Simulation summary

AM05 run on B2 iron monosilicide, under 12 GPa finished: density of states within about 0.2 eV of the Fermi level = 0.358 states/eV per atom, mean Fermi velocity = 2.071 10⁵ m/s
SG4 run on monoclinic ordered In0.25Ga0.75Sb0.75As0.25 (Pm) finished: volume = 28.3 Å³/atom
r²SCAN run on orthorhombic PdPtGeSi (Pmc21), in the unit cell of CoPtGeSi finished: density of states within about 0.2 eV of the Fermi level = 0.212 states/eV per atom
PBEsol run on InAlSe3 (R3c), on the lattice of InAlS3 finished: theoretical smallest direct gap = 1.579 eV
HSE06 run on tetragonal CaTiIr2 (P4/mmm) (remark: doubtful) finished: mean Fermi velocity = 6.831 10⁵ m/s
PBEsol run on orthorhombic W2PtNi (Pmm2) finished: density of states within about 0.2 eV of the Fermi level = 0.693 states/eV per atom, mean Fermi velocity = 3.672 10⁵ m/s, shear modulus (Hill average) = 129.6 GPa, Young's modulus (Hill average) = 340.5 GPa, Drude plasma energy (mean over directions) = 4.930 eV, resistivity times mean free path, ρλ (mean over directions) = 9.737 10⁻¹⁶ Ω m²
rVV10 run on trigonal NbMoS3Se (P3m1) (remark: without LO-TO splitting) finished: highest zone-center phonon frequency = 397 cm-1
OFR2 run on hexagonal Zr5C2N3 (P-6m2) finished: formation energy = -1.09 eV/atom
N12 run on tetragonal La3FeSb (P4mm) finished: volume = 27.4 Å³/atom
HSE06 run on monoclinic scandium(III) selenide (C2/m) (remark: without LO-TO splitting) finished: highest zone-center phonon frequency = 307 cm-1
r2SCAN+rVV10 run on monoclinic ordered SnCdS0.5TeSe0.5 (Pm) finished: density of states within about 0.2 eV of the Fermi level = 0.153 states/eV per atom
WC run on SrMg2Ag3 (P6/mmm) finished: density of states within about 0.2 eV of the Fermi level = 0.402 states/eV per atom
PET-OMAD-S (machine-learned potential) run on orthorhombic calcium diantimonide (Cmcm) finished: volume = 27.0 Å³/atom
SOGGA run on orthorhombic ordered In0.25Ga0.5Al0.25As (Pmm2), under biaxial strain of +0.8% in the (100) plane finished: lowest optical phonon at the zone centre (negative if imaginary) = 50.03 cm⁻¹
HSE06 run on monoclinic ordered CdSe0.5S0.25Te0.25 (Pm) finished: highest zone-centre vibration of the computed cell = 254.0 cm⁻¹, energy of mixing from Cd4Se3Te and Cd4S3Te in the Pm structure = 5.423 meV/atom
r²SCAN run on tetragonal ordered In2.5Ga0.5S4 (I-4), uniaxial strain ε = +2% along [110] finished: volume = 23.6 Å³/atom